Calculated properties

At the r2SCAN level, Mn5N2 (space group I4/mmm) shows a cell volume per atom of 11 A^3/atom.
At the r2SCAN level, Re5MoB2 (space group Cm) (non-spin-polarized) shows a mass per unit volume of 17.53 g/cm3, an E_coh of 7.20 eV per atom and a total density of states (TDOS) at EF of 0.529 per eV per atom.
According to r2SCAN, MnZnS2 (space group Pmc2_1) has a calculated electronic band gap of 2.7 eV.
According to a learned potential, on a structure that the potential relaxed and DFT didn't, VNaB2O6 (space group C2/c) has a volume of the MLFF-optimized structure without DFT optimization of 10.77 A^3/atom, a formation energy from a machine-learning potential on its own relaxed structure without DFT relaxation of -2.519 eV per atom and a ML-potential decomposition energy (negative if stable, structure relaxed by the potential and not by DFT) of 46 meV atom⁻¹.